| compound | symmetry | functional | result |
|---|---|---|---|
| Ag2AuSbTe4 | I-42m | r²SCAN | volume 32.7 Å³ per atom |
| TiInBr6 | R-3 | PBEsol | lowest optical phonon at the zone centre (negative if imaginary) 50.68 cm⁻¹ |